Computed values

tetragonal TiHfCN (space group I41md) was studied in HSE06, where its near-Fermi-level density of states (DOS, window half-width ≈ 0.2 eV) equals 0.220 states/eV per atom.

Within r2SCAN, trigonal Al2RuTi3N2 (space group P3m1) is found to have a near-Fermi-level density of states (DOS, window half-width ≈ 0.2 eV) of 0.592 states/eV per atom.

Within LAK, tetragonal Sn2V2Y (space group I4/mmm) is found to have a near-Fermi-level density of states (DOS, window half-width ≈ 0.2 eV) of 0.442 states/eV per atom.

tetragonal Ga2ScLa (space group P4/mmm) was studied in r2SCAN, where its near-Fermi-level density of states (DOS, window half-width ≈ 0.2 eV) equals 0.564 states/eV per atom, its ⟨vF⟩ equals 4.045 10⁵ m/s, its unscreened plasma energy averaged over polarisation directions equals 3.848 eV, its intraband plasma frequency ωp (E ∥ ab) equals 4.257 eV, its c-axis unscreened plasma energy equals 2.860 eV and its direction-averaged ρλ equals 18.09 10⁻¹⁶ Ω m².

tetragonal YLiSe2 (space group P4/mmm) (at the lattice parameters of LiYS2) was studied in vdW-DF-cx, where its near-Fermi-level density of states (DOS, window half-width ≈ 0.2 eV) equals 0.125 states/eV per atom.

Sr2HfAlO6 (space group Fm-3m) was studied in rMS-RPBEl, where its near-Fermi-level density of states (DOS, window half-width ≈ 0.2 eV) equals 0.459 states/eV per atom.

Within AM05, tetragonal SnLaZn (space group I4/mmm) (at the lattice parameters of MgLaSn) (remark: doubtful: the average over energy may be far from the value at the Fermi level itself, and can even change the other way) is found to have a near-Fermi-level density of states (DOS, window half-width ≈ 0.2 eV) of 0.433 states/eV per atom.

rhombohedral ZnSrBaSi (space group R3m) was studied in HSE06, where its near-Fermi-level density of states (DOS, window half-width ≈ 0.2 eV) equals 0.333 states/eV per atom and its ⟨vF⟩ equals 2.655 10⁵ m/s.

Within r2SCAN, tetragonal Ga5ZnSc (space group P4/mmm) (at the lattice parameters of YZnGa5) is found to have a near-Fermi-level density of states (DOS, window half-width ≈ 0.2 eV) of 0.332 states/eV per atom.

Pt6CuSb (space group Fm-3m) was studied in HSE06 (remark: doubtful: the average over energy may be far from the value at the Fermi level itself, and can even change the other way), where its near-Fermi-level density of states (DOS, window half-width ≈ 0.2 eV) equals 0.471 states/eV per atom.

Within r2SCAN+SOC, ZrGa2Al3 (space group P-4m2) is found to have a near-Fermi-level density of states (DOS, window half-width ≈ 0.2 eV) of 0.354 states/eV per atom.

Within PBEsol, trigonal Sn2CuAuPd (space group P3m1) is found to have a near-Fermi-level density of states (DOS, window half-width ≈ 0.2 eV) of 0.322 states/eV per atom, a Hill-averaged shear modulus GH of 16.85 GPa, a Young's modulus E in the Hill approximation of 48.18 GPa, a second-order elastic constant C11 of 136.6 GPa, a second-order elastic constant C12 of 120.9 GPa and a second-order elastic constant C13 of 79.16 GPa.

hexagonal InAg3Au2 (space group P-6m2) was studied in r2SCAN, where its near-Fermi-level density of states (DOS, window half-width ≈ 0.2 eV) equals 0.233 states/eV per atom, its unscreened plasma energy averaged over polarisation directions equals 7.402 eV, its intraband plasma frequency ωp (E ∥ ab) equals 7.283 eV, its c-axis unscreened plasma energy equals 7.635 eV, its direction-averaged ρλ equals 11.86 10⁻¹⁶ Ω m² and its basal-plane resistivity scaling figure of merit (ρ0λ) equals 11.56 10⁻¹⁶ Ω m².

Within r2SCAN, orthorhombic Zr2InScC4 (space group Cmmm) (at the lattice parameters of ScInZr2N4) is found to have a near-Fermi-level density of states (DOS, window half-width ≈ 0.2 eV) of 0.508 states/eV per atom.

Within OFR2, tetragonal InNb2Hf2 (space group I4/mmm) is found to have a near-Fermi-level density of states (DOS, window half-width ≈ 0.2 eV) of 0.870 states/eV per atom.

Within HSE06, hexagonal W2N (space group P63/mmc) ((10-10) plane strained biaxially by +1.5%) is found to have a near-Fermi-level density of states (DOS, window half-width ≈ 0.2 eV) of 0.400 states/eV per atom, a strain energy Es of 10.80 meV per atom and an average in-plane normal stress (+ tensile, − compressive) of 9.786 GPa.